Simulation summary

Q: What does DFT-r2SCAN give for AgCN (R3m) (remark: signs depend on the cell's orientation)?
A: The nonlinear optical coefficient d33 is 0.95 pm/V, the nonlinear optical coefficient d31 is 0.82 pm/V and the nonlinear optical coefficient d22 is -0.59 pm/V.

Q: What does DFT-r2SCAN give for AlPSe3S (P1) (remark: signs depend on the cell's orientation)?
A: The nonlinear optical coefficient d23 is -3.83 pm/V, the nonlinear optical coefficient d16 is 3.06 pm/V, the nonlinear optical coefficient d12 is -1.93 pm/V and the nonlinear optical coefficient d33 is 1.65 pm/V.

Task: estimate the DFT-r2SCAN result for argyrodite Li6O(PO4)Cl (remark: signs depend on the cell's orientation).
Answer: nonlinear optical coefficient d14 -0.32 pm/V

Task: estimate the DFT-r2SCAN result for BaAg2GeSe2S2 (C2) (remark: signs depend on the cell's orientation).
Answer: nonlinear optical coefficient d23 -14.2 pm/V, nonlinear optical coefficient d16 13.9 pm/V, nonlinear optical coefficient d22 8.29 pm/V and nonlinear optical coefficient d14 1.50 pm/V

Task: estimate the DFT-r2SCAN result for C8H20BNaO4 (P21212) (remark: signs depend on the cell's orientation).
Answer: nonlinear optical coefficient d14 -0.26 pm/V

Task: estimate the DFT-r2SCAN result for Mg3Sn2O7 (Cmc21) (remark: signs depend on the cell's orientation).
Answer: nonlinear optical coefficient d33 -1.57 pm/V, nonlinear optical coefficient d31 0.54 pm/V and nonlinear optical coefficient d32 0.03 pm/V

Task: estimate the DFT-r2SCAN result for Bi10O12(SeO4)3 (C2) (remark: signs depend on the cell's orientation).
Answer: nonlinear optical coefficient d23 1.53 pm/V, nonlinear optical coefficient d22 0.60 pm/V, nonlinear optical coefficient d16 -0.49 pm/V and nonlinear optical coefficient d14 0.25 pm/V

Task: estimate the DFT-r2SCAN result for GaTa(PO4)2(SO4) (Cc) (remark: signs depend on the cell's orientation).
Answer: nonlinear optical coefficient d33 -2.00 pm/V, nonlinear optical coefficient d31 1.26 pm/V, nonlinear optical coefficient d12 -1.25 pm/V, nonlinear optical coefficient d11 1.07 pm/V, nonlinear optical coefficient d32 0.86 pm/V and nonlinear optical coefficient d13 -0.74 pm/V

Task: estimate the DFT-r2SCAN result for Nd3GaO6 (Cmc21) (remark: signs depend on the cell's orientation).
Answer: nonlinear optical coefficient d33 -2.44 pm/V, nonlinear optical coefficient d31 1.56 pm/V and nonlinear optical coefficient d32 1.21 pm/V

Q: What does DFT-r2SCAN give for SrZnSnF6 (P312) (remark: signs depend on the cell's orientation)?
A: The nonlinear optical coefficient d22 is -0.57 pm/V.

Q: What does DFT-r2SCAN give for Al2BiAs (I-42d) (remark: signs depend on the cell's orientation)?
A: The nonlinear optical coefficient d14 is -60.3 pm/V.

Q: What does DFT-r2SCAN give for GaAlN2 (Pmc21) (remark: signs depend on the cell's orientation)?
A: The nonlinear optical coefficient d32 is -1.16 pm/V, the nonlinear optical coefficient d31 is -0.80 pm/V and the nonlinear optical coefficient d33 is -0.04 pm/V.

Task: estimate the DFT-r2SCAN result for CaNbO2N (Pmc21) (remark: signs depend on the cell's orientation).
Answer: nonlinear optical coefficient d33 -53.7 pm/V, nonlinear optical coefficient d32 -14.1 pm/V and nonlinear optical coefficient d31 -8.59 pm/V

Task: estimate the DFT-r2SCAN result for SrHfSi3O9 (P-6c2) (remark: signs depend on the cell's orientation).
Answer: nonlinear optical coefficient d22 0.30 pm/V

Task: estimate the DFT-r2SCAN result for layered perovskite La2Ti2O7 (P21) (remark: signs depend on the cell's orientation).
Answer: nonlinear optical coefficient d22 10.0 pm/V, nonlinear optical coefficient d16 4.54 pm/V, nonlinear optical coefficient d23 -1.15 pm/V and nonlinear optical coefficient d14 0.05 pm/V

Task: estimate the DFT-r2SCAN result for thiogallate-type CdAl2Se4 (remark: signs depend on the cell's orientation).
Answer: nonlinear optical coefficient d14 -15.5 pm/V and nonlinear optical coefficient d31 -3.35 pm/V

Q: What does DFT-r2SCAN give for Mg4B6O12S (I-43m) (remark: signs depend on the cell's orientation)?
A: The nonlinear optical coefficient d14 is 0.94 pm/V.

Q: What does DFT-r2SCAN give for NaNO2 (Imm2) (remark: signs depend on the cell's orientation)?
A: The nonlinear optical coefficient d32 is 3.96 pm/V, the nonlinear optical coefficient d33 is 2.44 pm/V and the nonlinear optical coefficient d31 is 0.60 pm/V.

Task: estimate the DFT-r2SCAN result for SrGeS2 (Pm) (remark: signs depend on the cell's orientation).
Answer: nonlinear optical coefficient d12 -226 pm/V, nonlinear optical coefficient d11 -53.6 pm/V, nonlinear optical coefficient d32 -43.4 pm/V, nonlinear optical coefficient d33 29.6 pm/V, nonlinear optical coefficient d31 -14.7 pm/V and nonlinear optical coefficient d13 14.0 pm/V

Q: What does DFT-r2SCAN give for RbSc(SeO3)2 (P63mc) (remark: signs depend on the cell's orientation)?
A: The nonlinear optical coefficient d33 is -1.04 pm/V and the nonlinear optical coefficient d31 is -0.32 pm/V.

Task: estimate the DFT-r2SCAN result for half-Heusler ZrNiGe (F-43m) (remark: signs depend on the cell's orientation).
Answer: nonlinear optical coefficient d14 -173 pm/V

Q: What does DFT-r2SCAN give for C9H17NO6 (P21) (remark: signs depend on the cell's orientation)?
A: The nonlinear optical coefficient d23 is -0.35 pm/V, the nonlinear optical coefficient d16 is 0.19 pm/V, the nonlinear optical coefficient d14 is 0.10 pm/V and the nonlinear optical coefficient d22 is 0.02 pm/V.

Task: estimate the DFT-r2SCAN result for stannite-type CuZn2GaSe4 (remark: signs depend on the cell's orientation).
Answer: nonlinear optical coefficient d14 32.0 pm/V

Task: estimate the DFT-r2SCAN result for Y2Ag2Te3S (Cm) (remark: signs depend on the cell's orientation).
Answer: nonlinear optical coefficient d11 -73.3 pm/V, nonlinear optical coefficient d33 64.6 pm/V, nonlinear optical coefficient d12 -24.4 pm/V, nonlinear optical coefficient d32 18.9 pm/V, nonlinear optical coefficient d13 14.5 pm/V and nonlinear optical coefficient d31 11.3 pm/V

Task: estimate the DFT-r2SCAN result for BaGa2O(BO3)2 (R32) (remark: signs depend on the cell's orientation).
Answer: nonlinear optical coefficient d11 2.00 pm/V

Q: What does DFT-r2SCAN give for Cu6ZrWS8 (F-43m) (remark: signs depend on the cell's orientation)?
A: The nonlinear optical coefficient d14 is 1.35 pm/V.

Q: What does DFT-r2SCAN give for GePN3 (P21) (remark: signs depend on the cell's orientation)?
A: The nonlinear optical coefficient d23 is 5.83 pm/V, the nonlinear optical coefficient d22 is -4.51 pm/V, the nonlinear optical coefficient d16 is 1.75 pm/V and the nonlinear optical coefficient d14 is -1.27 pm/V.

Q: What does DFT-r2SCAN give for Li4Al3Ge3O12I (P-43n) (remark: signs depend on the cell's orientation)?
A: The nonlinear optical coefficient d14 is 0.78 pm/V.

Q: What does DFT-r2SCAN give for SrLaTa2O3N3 (P1) (remark: signs depend on the cell's orientation)?
A: The nonlinear optical coefficient d33 is -56.0 pm/V, the nonlinear optical coefficient d32 is -14.6 pm/V, the nonlinear optical coefficient d31 is -13.0 pm/V, the nonlinear optical coefficient d13 is 9.24 pm/V, the nonlinear optical coefficient d11 is 6.31 pm/V and the nonlinear optical coefficient d14 is -5.64 pm/V.

Q: What does DFT-r2SCAN give for Sr2P6O17 (P21) (remark: signs depend on the cell's orientation)?
A: The nonlinear optical coefficient d22 is -0.29 pm/V, the nonlinear optical coefficient d23 is 0.13 pm/V, the nonlinear optical coefficient d14 is -0.13 pm/V and the nonlinear optical coefficient d16 is 0.10 pm/V.

Q: What does DFT-r2SCAN give for Ca4Sb2S (I-42d) (remark: signs depend on the cell's orientation)?
A: The nonlinear optical coefficient d14 is -3.29 pm/V.

Q: What does DFT-r2SCAN give for Ca3ZnAl4O10 (Pca21) (remark: signs depend on the cell's orientation)?
A: The nonlinear optical coefficient d32 is 0.08 pm/V, the nonlinear optical coefficient d31 is 0.03 pm/V and the nonlinear optical coefficient d33 is -0.02 pm/V.